Simulation summary

- silicon carbide (P63/mmc, hexagonal): DFT-PBEsol (remark: doubtful: it includes the strain energy of another functional's geometry) relative energy E_rel (reference: R3m structure) 709.9 meV atom⁻¹